First-principles data

With DFT (LDA), we obtain for In3GaTeSe3 (Pm) (ordering with Pm symmetry, 33% of pairs unlike) (remark: doubtful: it includes the strain energy of another functional's geometry) an energy relative to the Pm order with 39% unlike pairs of -2.117 meV/atom.